DFT results

calcium titanate (CaTiO$_3$) in No. 38 by WC -> mean electron effective mass 0.78 electron masses
SrPbHfTiO$_6$ in No. 47, (001) biaxial strain, ε = +1.5% by PBEsol -> mean electron effective mass 0.71 electron masses
YNbO4 in P-4m2 by PBEsol (remark: doubtful) -> mean electron effective mass 0.60 electron masses
MgLa$_2$O$_4$ in No. 139, (001) biaxial strain, ε = -0.8% by PBEsol -> mean electron effective mass 0.53 electron masses
WMoS$_2$Te$_2$, ultrathin sheet, strained +1.2% along both in-plane axes by rev-vdW-DF2 -> mean electron effective mass 0.44 electron masses
ZnSnCl$_6$, ultrathin sheet by r2SCAN (remark: doubtful) -> mean electron effective mass 1.86 electron masses
AgCdVO$_4$ in No. 62, -3.6% [001] uniaxial strain, lateral dimensions fixed by LAK -> mean electron effective mass 0.98 electron masses
HfZrSn$_2$S$_8$ in No. 156 by GLLB-SC -> mean electron effective mass 0.65 electron masses
Hf$_2$TiSnS$_8$, ultrathin sheet, uniaxially strained in-plane by +1.5%, normal to a shortest lattice vector by PBEsol (remark: doubtful: the differences between the cells may be largely numerical noise or rounding) -> mean electron effective mass 0.35 electron masses
ZrGeSi$_2$O$_8$ in No. 5 by PBE -> mean electron effective mass 0.72 electron masses
Mg$_2$HgS$_3$ in No. 156 by PBEsol -> mean electron effective mass 0.16 electron masses
cadmium metasilicate (CdSiO$_3$) in No. 12 by vdW-DF -> mean electron effective mass 0.35 electron masses
Ge$_2$N$_2$O in No. 36, (100) biaxial strain, ε = +2% by LDA -> mean electron effective mass 0.36 electron masses
As$_6$SSe$_4$Te$_4$, ultrathin sheet by PBEsol -> mean electron effective mass 0.09 electron masses
indium fluoride (InF$_3$) in No. 62 by PBE -> mean electron effective mass 0.37 electron masses
BaSnTi$_2$O$_6$ in No. 25 by PBE (remark: doubtful) -> mean electron effective mass 0.83 electron masses
LuYAl2O6 in P4/mmm by WC -> mean electron effective mass 0.45 electron masses
ordered Mg$_{0.2}$Zn$_{0.8}$O in No. 119, under 7.5 GPa pressure by PBEsol -> mean electron effective mass 0.19 electron masses
ordered Ge$_{2.5}$Si$_{0.5}$N$_4$ in No. 166 by WC -> mean electron effective mass 0.40 electron masses
hafnium germanate (HfGeO$_4$) in No. 115 by r2SCAN -> mean electron effective mass 0.28 electron masses
BaSr$_2$Ti$_3$O$_9$ in No. 164 by AM05 -> mean electron effective mass 0.54 electron masses
CaBaZr$_2$O$_6$ in No. 99 by PBE (remark: doubtful) -> mean electron effective mass 0.64 electron masses
BaCaTi$_2$O$_6$ in No. 123, uniaxial strain ε = -2% along [001] by PBEsol -> mean electron effective mass 0.55 electron masses
Sn4GeSiO8 in P3m1 by mBJ -> mean electron effective mass 0.60 electron masses
ordered Ga$_{0.5}$Al$_{0.5}$N in No. 160, biaxially strained by +3% in the (0001) plane, cell otherwise fixed by LDA -> mean electron effective mass 0.21 electron masses
cadmium iodide (CdI$_2$), ultrathin sheet by r2SCAN -> mean electron effective mass 0.48 electron masses
Mg5Zn2O7 in C2/m, +3% uniaxial strain along [010] by PBEsol -> mean electron effective mass 0.30 electron masses
Mg$_2$GeSiN$_4$ in No. 7 by PBE -> mean electron effective mass 0.30 electron masses
Mo4Se5S3 in Cm by LDA (remark: doubtful) -> mean electron effective mass 0.65 electron masses
PbZn4SeTe4 in R3m by PBEsol -> mean electron effective mass 0.63 electron masses
molybdenum diselenide (MoSe$_2$), ultrathin sheet, uniaxially strained in-plane by +2.4%, normal to a shortest lattice vector by GFN1-xTB (tight binding) -> mean electron effective mass 0.59 electron masses
As$_2$SiTeO$_8$ in No. 6 by rev-vdW-DF2 -> mean electron effective mass 0.85 electron masses